DFT results

According to ωB97M-V//ωB97X-D3(BJ), gaseous Al(nBu)Cl2 (name: butyldichloroaluminium) has a weight of C-centered 2p orbitals in the vertical-ionization hole orbital of 57 %, a weight of Cl-centered 3p orbitals in the vertical-ionization hole orbital of 20 %, a weight of H-centered 1s orbitals in the vertical-ionization hole orbital of 13 %, a weight of Al-centered 3s orbitals in the vertical-ionization hole orbital of 4 % and a root-mean-square (RMS) radius of the orbital from which the electron is removed in vertical ionization of 2.0 Å.
At the HSE06-D3(BJ)//r²SCAN+rVV10 with a CCSD(T) cluster correction level, the etch step (*O)2Si(OH)2 + H2O(g) → (*O)Si(OH)3 + *OH (H2O breaking the Si-O back bond; once the site has reacted with 1 H2O) on α-cristobalite SiO2(101) with 4.9 single silanols per nm² (1.63 nm² cell) (remark: not checked against measurements) shows a pre-reaction adsorption energy (negative = favorable) of -0.71 eV and a relative energy of the product (separated reactants = 0) of -0.11 eV.
According to B2GP-PLYP-D3(BJ)//ωB97X-D3(BJ), H-atom loss on electron ionization of gaseous IrH2F (products: IrHF⁺ + H + 2 e⁻) (remark: not checked against measurements) has a thermochemical threshold at 0 K of 12.53 eV.
According to ωB97M-V//ωB97X-D3(BJ), the gas-phase ligand exchange Pt(CH3)3Cp + AlH3 → PtH(CH3)3 + AlH2Cp (remark: not checked against measurements; one step's saddle wasn't found in DFT) has a TS enthalpy at 298 K relative to separated reactants (singlet pathway, step 1 of 2) of 8.1 kJ mol⁻¹.
At the GGA-PBEsol level, a Fe_Al center in AlN (+1 charge state with 4 unpaired e⁻) (remark: the force constants are rough; sensitive to a small gap between the defect's levels) shows a minimum principal value of the onsite force-constant tensor Φii of the iron atom of 18.8 eV/Å², an on-site force constant of Fe along the intermediate principal axis of 18.8 eV/Å² and an on-site force constant of Fe along the stiffest direction of 21.3 eV/Å².
At the LAK on r²SCAN geometries level, an O atom (bonded to 4 In at 2.14 to 2.31 Å) in amorphous In2O3 (undefected host, quenched structure no. 3) (remark: such values missed their lab check; a learned potential made the glass) shows a C_Q (e²qQ/h) of ¹⁷O of 5.23 MHz.
At the r²SCAN+rVV10 level, the etch step (*N)2SiF2 + FNO(g) → (*N)SiF3 + *N(NO) (FNO breaking the Si-N back bond; once the site has reacted with 1 HF) on amorphous Si3N4 with 4.3 F and 4.3 NH per nm² (at the Si that starts bonded to F at 1.58, F at 1.58, N at 1.72 and N at 1.74 Å, whose 1.72 Å bond breaks, 1.16 nm² cell) (remark: not checked against measurements; its edge-sharing tetrahedra may be unusually reactive; one patch of a glass that a learned potential made; one site of one small amorphous model; the surface is metastable, as it has a lower form) shows a relative energy of the product (separated reactants = 0) of -1.20 eV.
According to ωB97M-V//ωB97X-D3(BJ), gaseous PdCp(NH2)⁺ (doublet, cation of: amido(cyclopentadienyl)palladium) has a quartet-state electronic energy with respect to the doublet state of 0.43 eV.
According to harmonic transition-state theory on RPBE//rev-vdW-DF2, the surface reaction SiHCl3_ads → SiCl3_ads + H_ads on single-crystal Mo(110) (remark: it probably has a faster way to split; the saddle is mainly another motion than the bond's breaking; the reactant is unbound in this method, so this means little) has a log₁₀ of the forward rate constant kf (s⁻¹) at 200 °C of 13.0, a log₁₀ of the forward rate constant kf (s⁻¹) at 300 °C of 13.1 and a log₁₀ of the forward rate constant kf (s⁻¹) at 400 °C of 13.1.
According to r2SCAN meta-GGA, the bound H–vacancy pair, with the vacancy on the Al site, in AlSc (Pm-3m) (H coordination: 1 Al + 4 Sc, incl. E_f of the Al vacancy, μ_H from H2(g), μ_Al from elemental Al) (remark: not checked against measurements) has a solution energy without ZPE correction of 1.01 eV and a dissolution energy including zero-point vibrational energy of 1.03 eV.
At the r2SCAN meta-GGA level, an O atom (bonded to 2 In and 1 Ga; to 3 In and 1 Ga without the defect; 2.30 Å from the defect) at an O vacancy (charge +2; the missing O was bonded to 2 In, 1 Ga and 1 Zn; nearest metals In at 2.3 Å, Zn at 2.5 Å, In at 3.0 Å, Ga at 3.3 Å and Ga at 3.4 Å) in a-InGaZnO4 (cooling rate 270 K/ps) (remark: not checked against measurements; a learned potential made the glass; includes a lasting rearrangement of the glass; without the cell's charged background, about 0.2 eV higher per unit of positive charge; with the core hole its sign may differ) shows an O 1s binding energy shift in the initial-state approximation, relative to the O mean in the pristine film of 0.33 eV and a defect-induced initial-state shift in the O 1s binding energy of the same atom of 0.26 eV.
At the B2GP-PLYP-D3(BJ)//ωB97X-D3(BJ) level, the gas-phase dissociative electron attachment e⁻ + ZnEt(CF3) → Zn(CF3) + C2H5⁻ (remark: not checked against measurements) shows a thermochemical threshold at 0 K of 3.19 eV.
At the r²SCAN + Boltzmann transport with a constant relaxation time level, delta-AuSn (P63/mmc) (r2SCAN structure) (remark: this method missed its lab check on Hall coefficients for a constant mean free path) shows a low-field ordinary Hall constant at 295 K for a field applied along the a direction (positive if hole-like) of -1.28 ×10⁻¹⁰ m³/C, an ordinary Hall coefficient R0 in the low-field limit (T = 295 K, H ∥ c, negative for electrons) of -1.79 ×10⁻¹⁰ m³/C and an orientation-averaged normal Hall coefficient at 295 K (low field, negative for n-type conduction) of -1.45 ×10⁻¹⁰ m³/C.
At the r²SCAN+rVV10 level, the reaction SiH3Cl(g) → SiH2Cl* + H* (dissociative adsorption) at the two atoms of one dimer (bare Si and bare Si) on otherwise H-covered Si(001)-2×1 (2.36 nm² cell) (remark: not checked against measurements) shows an adsorption energy prior to reaction, negative for binding of -0.42 eV and a product energy referenced to the separated reactants of -2.44 eV.
According to r²SCAN + T-matrix and Boltzmann transport, a Ti_C center in 4H-CSi (4H crystal, +2 charged defect, Ti relaxes away from the C h-site, interstitial-like with an adjacent vacancy, no scattering by free electrons or holes, direction-averaged) (remark: this method missed its lab check on dopants that give free carriers; the defect's scattering is probably a little low) has a n_defect for a 10% reduction in κL at 300 K of 2.4e+18 cm⁻³ and a n_defect for a 50% reduction in κL at 300 K of 4e+19 cm⁻³.
At the DLPNO-CCSD(T)/CBS//B3LYP-D4 plus ωB97M-V/SMD solvation level, the SiH2(GeH3)-H + HO2⁻ reaction (Si-H oxidation in water, cluster model of SiGe) (stepwise oxidation mechanism, 3 additional explicit waters, etchant concentration 1 mol/L) (remark: this method missed its lab check) shows a ΔG(separated reactants → reactant complex) at 25 °C of 17.9 kJ mol⁻¹, a ΔG‡(TS1) vs. separated reactants (Si–O formation, 25 °C) of 36.8 kJ mol⁻¹, a G(adduct intermediate) − G(separated reactants) at 25 °C of 13.4 kJ mol⁻¹, a Gibbs energy at 25 °C of the second activated complex (formation of H–O, scission of Si–H and O–O, transfer of hydrogen) taking the separated reactants as zero of 69.2 kJ mol⁻¹ and a ΔG of the product complex vs. separated reactants (25 °C) of -430.7 kJ mol⁻¹.
According to HISS, a V_O center in m-HfO2 (4-fold Hf-coordinated O site, mean distance 2.20 Å, total magnetic moment 0 μB for q = 0 and 1 μB for q = -1) (remark: such values missed their lab check) has an optical ionization energy (vertical) for electron detrapping from charge -1 of 1.37 eV.
At the rev-vdW-DF2 on r²SCAN+rVV10 geometries level, one NO molecule on free-standing monolayer h-BN with a triangular nine-atom hole (six B and three N) whose 9 rim atoms each carry one H (remark: r2SCAN+rVV10 missed its lab check on the few such cases measured; partly strain, at r2SCAN+rVV10's lattice constant; only a gas that has settled in a well meets a barrier) shows a transition-state energy ETS for crossing the membrane, relative to the free gas of -0.056 eV.
At the RPBE//rev-vdW-DF2 level, the reaction W((CH3)3CN)2(N(CH3)2)2* → W(CH3C(CH2)(CH3)N)((CH3)3CN)(N(CH3)2)2* + H* on W(110) shows an activation energy from the adsorbed reactant of 0.68 eV and an apparent activation barrier, referenced to the gas-phase reactant of 0.06 eV.
At the r²SCAN+rVV10 level, SiHCl3 on the TiN(111) surface with a full monolayer of O substituting for the next N layer (associative (non-dissociative) adsorption at 1.08 nm⁻²) (remark: an idealized termination) shows a minimum nonbonded Cl(ads)···Ti(surf) distance of 3.87 Å, a largest change in Si-Cl bond length on adsorption of 0.001 Å and a largest change in Si-H bond length on adsorption of 0.000 Å.
At the HSE06 hybrid DFT level, NaAuGe (Imm2) (r2SCAN structure, axes a < b < c) shows a G/A (ballistic) across (111) of 0.433 ×10¹⁵ S/m².
According to r²SCAN+rVV10, thiophene adsorbed on amorphous Si2N2O with 1.7 NH2, 3.4 OH and 3.4 NH per nm² (associative (non-dissociative) adsorption at 0.85 nm⁻²) (remark: one small patch, and a learned potential made the glass; the surface is metastable, as it has a lower form) has a minimum nonbonded C(ads)···H(surf) distance of 2.55 Å.
At the PBEsol + Boltzmann transport with a constant relaxation time level, CrB-type SiSr (r2SCAN-optimized geometry with lattice parameters c < a < b) (remark: the same calculation in r2SCAN missed its lab check on Hall coefficients for a constant mean free path; the mean Hall coefficient's sign depends on the scattering that is assumed; so anisotropic that a polycrystal's value can lie far from the mean) shows a low-field ordinary Hall constant at 295 K for a field applied along the a direction (positive if hole-like) of -12.1 ×10⁻¹⁰ m³/C, an ordinary Hall coefficient for B ∥ b and ωcτ ≪ 1 at 295 K (RH < 0 for electrons) of 17.9 ×10⁻¹⁰ m³/C, an ordinary Hall coefficient R0 in the low-field limit (T = 295 K, H ∥ c, negative for electrons) of 8.28 ×10⁻¹⁰ m³/C and an orientation-averaged normal Hall coefficient at 295 K (low field, negative for n-type conduction) of 4.68 ×10⁻¹⁰ m³/C.
According to transition-state theory on r²SCAN+rVV10, one HF molecule in a-Si4O5N2 (at one supercell's bottleneck, ringed by 6 Si, 1 N and 5 O atoms and centred 2.11 Å from the nearest atom of the empty host, with a closest H–O contact of 1.55 Å) (remark: not checked against measurements; a learned potential made the glass; for the intact gas, which may also react with the glass; uncertain by an order of magnitude or more; a real film may be far more permeable) has a log₁₀[P/(mol m⁻¹ s⁻¹ Pa⁻¹)] (that cell, dilute gas, 200 °C) of -20.3, a log₁₀[P/(mol m⁻¹ s⁻¹ Pa⁻¹)] (that cell, dilute gas, 400 °C) of -18.7 and a log₁₀[P/(mol m⁻¹ s⁻¹ Pa⁻¹)] (that cell, dilute gas, 900 °C) of -17.0.